Computed values

| Crystal | Symmetry | Case | Method | Heat of formation [eV atom⁻¹] |
|---|---|---|---|---|
| La2Ag3Ga5 | P-4m2 | - | PBEsol | -0.50 |
| monoclinic Cu2CdSiTe3S | Cm | - | r2SCAN+rVV10 | -0.29 |
| wurtsalt ZnZrN2 | P3m1 | - | r2SCANh | -1.15 |
| trigonal Sc2MoO6 | P321 | - | r²SCAN | -3.09 |
| rhombohedral platinum monoboride (PtB) | R-3m | - | r2SCAN+D4 | -0.20 |
| trigonal Ca2Ga2Se2S3 | P-3m1 | - | r2SCAN+rVV10 | -1.49 |
| trigonal HeNi48N16 | P312 | no spin | r²SCAN | 0.09 |
| Mg3MoO6 | R3 | - | r²SCAN | -2.64 |